Q: What does r2SCAN+SOC give for a neutral Ba vacancy in Ba2MgAl7 (P-4m2) (30-atom cell)?
A: The density of states within about 0.4 eV of the Fermi level is 0.328 states/eV per atom.

Task: estimate the HISS result for suredaite (PbS<sub>3</sub>Sn).
Answer: theoretical band gap 1.74 eV
In experiments on it, the band gap is 1.05 eV (orthorhombic).

Q: What does r2SCAN give for PtNiAl3 (P3m1)?
A: The volume is 14.8 Å³ per atom.

Q: What does r2SCAN give for the (001) surface of CdSnGe2O6 (C2/c) (10.5 Å film) (remark: doubtful: it includes the strain energy of another functional's geometry)?
A: The surface energy is 0.56 J/m².

Task: estimate the r2SCAN+rVV10 result for the CoNiRu(100) surface (I4mm, #107) (film 10.2 angstroms in thickness).
Answer: net moment 1.24 μB per atom

Q: What does PBEsol give for a neutral Al monovacancy (V<sub>Al</sub>) (site 2 of 7) in Al<sub>7</sub>AsP<sub>6</sub> (R3m, #160) (56-atom cell, chemical potentials of the pure elements)?
A: The defect formation energy is 4.67 eV.

Q: What does PBEsol give for Co<sub>2</sub>Cu<sub>3</sub>Ni<sub>2</sub> (Cm, #8)?
A: The volume is 10.8 Å³ per atom.

Task: estimate the PBEsol result for the Cu<sub>4</sub>PdZn<sub>5</sub>(110) surface (P4/mmm, #123) (film 8.3 angstroms in thickness) (remark: doubtful: the cells may differ in a second way, such as a distortion that only some of them made, so their differences needn't come from the stated change).
Answer: work function 4.74 eV

Q: What does HSE06 give for Ti2PdGe2 (P4/mbm)?
A: The theoretical band gap is 0.00 eV.

Task: estimate the SevenNet-l3i5 (machine-learned potential) result for a neutral Au monovacancy (V<sub>Au</sub>) (5-fold site) in AgAl<sub>4</sub>Au<sub>3</sub>La<sub>2</sub> (P-4m2, #115) (30-atom cell, chemical potentials of the pure elements).
Answer: defect formation energy 2.06 eV

Q: What does PBEsol give for Co<sub>3</sub>NiPt<sub>4</sub> (I4/mmm, #139)?
A: The net moment is 0.98 μB per atom.

Task: estimate the PBEsol result for a Zr substitutional on Hf (Zr<sub>Hf</sub>) (site 2 of 2) in C<sub>7</sub>Hf<sub>3</sub>Ta<sub>4</sub> (P-1, #2) (1-in-6 replacement).
Answer: substitution energy 0.12 eV

Q: What does HSE06 give for the CoFeHfSi<sub>2</sub>(100) surface (I-4m2, #119) (film 3.8 angstroms in thickness)?
A: The largest spin moment on one atom is 2.935 μB.

Task: estimate the HISS+SOC result for the AlGa<sub>3</sub>PSb<sub>3</sub>(11-20) surface (P3m1, #156) (film 10.5 angstroms in thickness).
Answer: theoretical smallest direct gap 1.657 eV

Q: What does MVS give for the AuCa<sub>2</sub>Pt(010) surface (Amm2, #38) (film 7.8 angstroms in thickness)?
A: The work function is 2.99 eV.

Task: estimate the MACE-MPA-0 (machine-learned potential) result for a Cu substitutional on Nb (Cu<sub>Nb</sub>) in Nb<sub>3</sub>Te<sub>4</sub> (P6<sub>3</sub>/m, #176) (1-in-12 replacement).
Answer: substitution energy 1.45 eV

Task: estimate the r2SCAN result for the (10-10) surface of Mg3Y3Rh2Zn (P-62m) (19.2 Å film).
Answer: surface energy 1.21 J/m²

Task: estimate the r2SCAN result for Ca2Pt3NiSi4 (P-4m2).
Answer: lattice constant a 4.131 Å and lattice constant c 9.894 Å

Task: estimate the rVV10 result for a neutral Al-on-Ag antisite (site 3 of 3) in Ag5Al (P4/mmm) (24-atom cell, Ag-rich) (remark: doubtful: it includes the strain energy of another functional's geometry).
Answer: defect formation energy -0.23 eV

Q: What does PBEsol give for the (100) surface of NpAsS (P4/nmm) (7.6 Å film)?
A: The mean distance to the nearest neighbour is 2.623 Å, the distance between the film's outermost nuclei is 5.812 Å and the shortest distance between two atoms is 2.599 Å.

Task: estimate the r2SCAN+rVV10 result for the ordered Sn<sub>0.2</sub>Ge<sub>0.8</sub>Te(010) surface (Cm, #8) (film 6.3 angstroms in thickness).
Answer: ionization potential 4.77 eV

Task: estimate the optB88-vdW result for Hf<sub>2</sub>InN<sub>4</sub>Zr<sub>3</sub> (C2/m, #12) (remark: doubtful: it includes the strain energy of another functional's geometry).
Answer: energy of formation -1.16 eV per atom

Task: estimate the LDA result for a neutral N vacancy (5-fold site) in Mg2ZnBN3 (P63/mmc) (42-atom cell, from the pure elements) (remark: doubtful: it includes the strain energy of another functional's geometry).
Answer: defect formation energy 3.67 eV

Q: What does HSEsol give for BaNiO2 (No. 63)?
A: The theoretical widest gap near the Fermi level is 2.601 eV and the theoretical gap between filled and empty levels is 2.601 eV.